Computed values

Formula; Space group; Theory; Formation energy [eV per atom]
FeAl2S4; I-42m; r²SCAN; -1.05
orthorhombic Zr6NiZn5; Immm; r²SCAN; -0.30
rhombohedral Rb2CePd3F12; R-3m; r²SCAN; -2.43
monoclinic CsCeCu2Cl8; C2/m; r2SCAN+U; -1.58
triclinic VO(HPO4)·4H2O; P-1; r2SCAN+U+rVV10; -1.54
monoclinic SrPaBr6; C2/c; r2SCAN+rVV10; -1.94
tetragonal TaNb6Ru; I4/mmm; r²SCAN; -0.13
SrAgZnAl2; Imm2; r²SCAN; -0.25
hexagonal HoCo3Cu2; P6/mmm; r²SCAN; -0.12
orthorhombic Y6IrCu2; Immm; r²SCAN; -0.32
tetragonal CaLa3In12; P4/mmm; r²SCAN; -0.54
tetragonal Mg30NiCrO32; P4/mmm; r2SCAN+U; -2.94